Cu3Au-type MnPt₃ by PBE → near-Fermi-level density of states (DOS, window half-width ≈ 0.2 eV) 0.785 states/eV per atom, average Fermi velocity 4.183 10⁵ m/s, spin polarization near the Fermi level 30.64 %, maximum local spin moment 3.573 μB; vs lab value: ordered moment = 3.6 μB (for Mn)
ordered Hf₀.₅Zr₀.₅O₂ (Pc, No. 7), -2.4% biaxial strain in the (001) plane, other dimensions held by CHGNet 0.3.0 (machine-learned potential) → total energy per atom referenced to zero strain 19.55 meV atom⁻¹, avg. in-plane stress (+ = tension) -11.67 GPa